First-principles data

C₄H₆O₆Zn (space group P2₁/c, No. 14) by HSE -> computed min. direct gap 4.13 eV, computed fundamental gap including spin–orbit effects 4.13 eV
BaLaO₂Cl (space group P4mm, No. 99) by r²SCAN+rVV10 -> computed min. direct gap 3.78 eV
Zn₂GaO₂N (space group Cmc2₁, No. 36) by HSE -> computed min. direct gap 2.64 eV, computed fundamental gap including spin–orbit effects 2.64 eV
Tl₂CuHgCl₆ (space group C2/m, No. 12) by HSE -> computed min. direct gap 2.44 eV, computed fundamental gap including spin–orbit effects 2.42 eV
MgMnF₄ (space group C2/c, No. 15) by HSE -> computed min. direct gap 5.65 eV
KPb2InBr6 (space group R3) by HSE -> computed min. direct gap 3.39 eV, computed fundamental gap including spin–orbit effects 2.19 eV, computed minimum vertical band gap in the presence of SOC 2.24 eV
KTlBr₄ (space group Pnna, No. 52) by r²SCAN+rVV10 -> computed min. direct gap 2.08 eV, computed fundamental gap including spin–orbit effects 1.96 eV
Ba4AsSe2I (space group P2/m) by HSE -> computed min. direct gap 0.93 eV, computed fundamental gap including spin–orbit effects 0.89 eV, computed minimum vertical band gap in the presence of SOC 0.89 eV